r2SCAN+rVV10 run on bare ruthenium(0001), reaction HfCp2Me2 → C12H15Hf* + H* (by C-H scission; HfCp2Me2 = bis(cyclopentadienyl)dimethylhafnium) at a full inhibitor layer of butanal (bound by butanal → C4H7O* + ½ H2; 3.8 per nm²), less one molecule per cell,, surface cell area 1.57 nm² (remark: an unconfirmed saddle) finished: Bader net atomic charge of the reacting Ru at the saddle point = 0.12 e, Bader net atomic charge of the reacting C at the saddle point = -0.29 e, Bader net atomic charge of the reacting H at the saddle point = -0.01 e
r2SCAN+rVV10 run on amorphous RuO2 film on Ru(0001) bearing 3.8 OH/nm² (model of the native oxide on Ru), reaction Ru(EtCp)2 → C14H17Ru* + H* (by C-H scission, on the surface's metal atoms; Ru(EtCp)2 = bis(ethylcyclopentadienyl)ruthenium) at a full inhibitor layer of aniline (bound by aniline + OH* → C6H6N* + H2O; 3.8 per nm²), less one molecule per cell,, surface cell area 1.57 nm² (remark: its electronic state is in doubt; one patch of a glass that a learned potential made; other bonds change too; the inhibitors move aside, over an unknown barrier) finished: Bader net atomic charge of the reacting Ru at the saddle point = 1.58 e, Bader net atomic charge of the reacting C at the saddle point = -0.36 e, Bader net atomic charge of the reacting H at the saddle point = 0.34 e